Compound	Case	Method	Remark	Result
O_i near Al2O3/Ga-terminated GaAs(001)	0.5 Å into the GaAs from interface 2, the lower cation-terminated (001) face of GaAs against Al2O3, bonded to 1 As + 1 Ga at charge 0, bonded to 1 Al + 2 Ga at charge -2	HISS	one site in one model; its depth differs with its charge; the same calculation in HSE06 missed its lab check	transition level above valence band of GaAs (0/-2) 1.35 eV
As_Ga defect near the HfO2-on-GaAs(110) interface	depth 4.9 Å in GaAs from interface 2, the lower (110) GaAs face in contact with HfO2, bonded to 4 As	r2SCAN	one site in one model; the same calculation in HSE06 missed its lab check	transition level above valence band of GaAs (+2/+1) 0.00 eV; transition level above valence band of GaAs (+1/0) 0.39 eV